formula & system & functional & remark & initial-state O 1s binding-energy shift (relative to its element's mean in the defect-free film) [eV] & initial-state O 1s binding-energy shift (relative to the same atom without the defect) [eV] \\
\hline
reduced-density amorphous InGaZnO$_{4}$ (ρ = 5.53 g cm⁻³) & O atom (neighbours Ga at 1.82 Å (which has 4 O), Ga at 1.86 Å (4 O), Zn at 2.02 Å (4 O); 2.41 Å from the defect) at an O vacancy (charge +2; the missing O was bonded to 3 Ga and 1 Zn; nearest metals Ga at 2.1 Å, Zn at 2.3 Å, Ga at 2.4 Å, Ga at 2.4 Å and Ga at 3.1 Å) & DFT (r2SCAN) & not checked against measurements; a learned potential made the glass; without the cell's charged background, about 0.2 eV higher per unit of positive charge; with the core hole its sign may differ & 0.63 & 0.81 \\